First-principles data

Within DD-PBE0 on HSE06 geometries, the (Li_Ga–Li_i) defect complex in wurtzite gallium(III) nitride (charge 0, spin 1/2, about Cs symmetry, nucleus: Ga with 4 N at 1.93 to 1.96 Å, 1.94 Å from the atom with the most spin) is found to have a ⁶⁹Ga quadrupole coupling constant of 15.3 MHz and a Voronoi atomic spin population ρ of -0.007 electrons.
Within HSE06, the (Li_Ga–Li_i) defect complex in monoclinic gallium(III) oxide (charge 0, spin 1/2, on the Ga site with 4 O at a mean 1.84 Å, about C1 symmetry, nucleus: Ga with 6 O at 1.93 to 2.06 Å, 2.0 Å from the atom with the most spin) (remark: a lower, rearranged state exists) is found to have a ⁶⁹Ga quadrupole coupling constant of 11.6 MHz, an EFG asymmetry (Vxx − Vyy)/Vzz of 0.22, a Voronoi atomic spin population ρ of -0.006 electrons, a s-orbital spin population in the atom's PAW sphere of -0.004 electrons, an atomic p spin population ρp (PAW sphere) of -0.006 electrons and a d-projected spin magnetization within the atom's PAW sphere of 0.001 electrons.
The (Ga_Si–Mg_Si) defect complex in 4H-silicon carbide (space group #186) (4H polytype, charge 0, spin 3/2, on the hexagonal site of Si and the quasi-cubic site of Si, about Cs symmetry, nucleus: Ga with 4 C at 1.99 Å, part of the defect, 1.99 Å from the atom with the most spin) was studied in r2SCAN on HSE06 geometries, where its ⁶⁹Ga quadrupole coupling constant equals 9.06 MHz and its Voronoi atomic spin population ρ equals 0.009 electrons.
A W_In center in monoclinic IGZO (space group #10) (Ga and Zn ordered in rows, charge +1, spin 1, on the In site with 6 O at a mean 2.19 Å, about C2h symmetry, nucleus: Ga with 5 O at 1.86 to 2.16 Å, 3.61 Å from the atom with the most spin, mean of 2 alike) was studied in HSE06 (remark: sensitive to the k-mesh), where its ⁶⁹Ga quadrupole coupling constant equals 16.6 MHz, its EFG asymmetry (Vxx − Vyy)/Vzz equals 0.05, its Voronoi atomic spin population ρ equals 0.002 electrons, its s-orbital spin population in the atom's PAW sphere equals 0.002 electrons and its atomic p spin population ρp (PAW sphere) equals 0.001 electrons.